Simulation summary

Crystal  Case  Theory  Remark  Result
non-crystalline In–Ga–Zn oxide with [In]:[Ga]:[Zn] = 10:1:1  O atom (bonded to 3 In and 1 Zn; 3.13 Å from the defect) at an O vacancy (charge +2; the missing O was bonded to 4 In; nearest metals In at 2.0 Å, In at 2.2 Å, In at 2.3 Å, In at 2.3 Å and Ga at 3.4 Å)  r²SCAN  such values missed their lab check; a learned potential made the glass  ¹⁷O quadrupolar coupling constant C_Q -1.57 MHz; EFG asymmetry parameter η 0.32
SiH<sub>3</sub>* on Co/Si-terminated CoSi(100) bearing 1.3 pre-adsorbed N,N′-diisopropylacetamidinate (iPr-amd) ligands per nm²  1.56 nm² cell, iPr-amd: N,N'-diisopropylacetamidinate  rev-vdW-DF2  this method missed its lab check on clean surfaces; the clean surface's cell may differ in width  E<sub>ads</sub> − E<sub>ads</sub>(clean surface), positive if weaker -0.15 eV
bixbyite indium oxide  silicon–magnesium defect pair (SiIn–MgIn), charge +1, spin 1/2, on the In site with 6 O at a mean 2.18 Å and the In site with 6 O at a mean 2.19 Å, about C1 symmetry, nucleus: Si with 4 O at 1.66 to 1.70 Å, part of the defect, 2.81 Å from the atom with the most spin  PBEsol on HSE06 geometries  a lower, rearranged state exists; the isotropic part lacks core polarization  isotropic ²⁹Si hyperfine parameter A<sub>iso</sub> 5.20 MHz; anisotropic ²⁹Si hyperfine constant b (A∥ = a + 2b) -0.47 MHz
perovskite SrZrO3 with 1 Cd for Sr in 8 formula units  stress-free, space group Pm  DD-PBE0 on r²SCAN+rVV10 geometries  not checked against measurements  computed band gap 5.67 eV
aqueous equilibrium [MoO(OH)3(H2O)] + NO3⁻ + H⁺ ⇌ [MoO(NO3)(OH)2(H2O)2]  ligand, in any protonation state: nitrate  LC-ωPBE-D3(BJ)/SMD//B3LYP-D4 with no outer waters and a literature proton hydration energy  not checked against measurements, and ωB97M-V/SMD's mean absolute error on binding constants is 9.3 log units  common logarithm of the reaction equilibrium constant at 25 °C -0.1
reaction NiCp(NO)* → Ni(Cp)* + NO* on Ni-terminated δ-Ni2Si(100) (axes b < a < c) precovered with 2.9 N(CH3)2 per nm²  A = 1.05 nm²  harmonic transition-state theory on r²SCAN+rVV10//rev-vdW-DF2  the same calculation in rev-vdW-DF2 missed its lab check on clean surfaces' barriers; the layer rearranges into a higher form than its reference, and a lower one may exist; an adsorbate's ring lies on the surface, and has nearly left its metal; the barrier may be too high, as the path starts above the reactants' lowest state; may be too fast, as any rise to the separated fragments isn't counted  200 °C forward rate constant, log10(k/s⁻¹) 7.7; 300 °C forward rate constant, log10(k/s⁻¹) 8.6; 400 °C forward rate constant, log10(k/s⁻¹) 9.2
gas-phase ion-pair formation e⁻ + SeMe(OtBu) → SeMe⁻ + OtBu⁺ (rearranged) + e⁻  -  CCSD(T)//ωB97X-D3(BJ)  not checked against measurements  E<sub>th</sub> (thermochemical, 0 K) 6.59 eV
bare Cu(100)  surface Cu atom (bonded to 8 Cu, and to 2 C of the adsorbate; 0.2 Å above the adsorbate-free surface's top heavy atom) beside intact adsorbed C2H4, coverage 0.99 per nm²  r²SCAN on r²SCAN+rVV10 geometries  -  ground-state Bader charge of Cu 0.16 e; Bader charge of Cu with the core hole (hole charge included) 0.62 e
the aqueous cleavage of the Y-O bond of Y(OH)F(H2O)-OY(OH)2(H2O) (a cluster model of Y2O3) by acid hydrolysis with H3O⁺  3 further explicit waters, etchant at 1 mol/L, hydrolysis  ωB97M-V/SMD//B3LYP-D4  this method missed its lab check; the metal has fewer neighbors than in many solids, so may react far more easily than its film; the metal may hold too few waters; ωB97M-V's barriers on metals are below measured ones; forms with a further bridge, which can be much lower, were left out  free energy of activation ΔG<sub>act</sub> (25 °C, max. rise from reactants or any prior minimum) 50.8 kJ mol⁻¹; log₁₀(k<sub>TST</sub>/s⁻¹) per bond (25 °C, [etchant] = 1 M) 3.9
non-crystalline InGaZnO<sub>4</sub> formed by cooling at 270 kelvin per picosecond  O atom (neighbours Ga at 1.87 Å (which has 5 O), Zn at 1.90 Å (4 O), In at 2.05 Å (6 O)), quenched sample #5, defects: none, rearranged to lower energy, broadening: 1 eV, energy calibration: measured ZnO peak  LAK with a full core hole on r²SCAN geometries  not checked against measurements; a learned potential made the glass  cross section at the 1st of 3 maxima in the O K-edge NEXAFS spectrum 1.17 Mb; O K-edge absorption cross section at the 2nd of 3 peaks 0.72 Mb; photoabsorption cross-section σ at the 3rd of 3 O K-edge peaks 0.63 Mb
Sn in fcc Ir (at the Σ3 (112)[1-10] STGB)  substituted for Ir, areal solute concentration 1.38 atoms/nm²  LAK + Landauer transport  the same calculation in r2SCAN missed its lab check on pure metals' clean boundaries; may not be converged  solute contribution to the specific grain boundary resistance 0.075 fΩ m²; specific resistance (resistance × area) 0.678 fΩ m²; mean electron reflectance 57.1 %; Landauer conductance per unit area 0.8416 ×10¹⁵ S/m²
bare monoclinic ZrO2(001)  ordered monolayer of the sulfonic acid C10H5F17O3S (R-SO3H → RSO3* + H*, R = 1H,1H,2H,2H-perfluorodecyl, H* on a surface anion), 2.48 molecules per nm², 2 per cell  rev-vdW-DF2  this kind of calculation missed its lab check; such changes were mostly too negative; the surface may rebuild to a lower form; includes a rearrangement of the surface  surface-dipole contribution to the work function change on coating (vacuum-level step, no band bending) -0.24 eV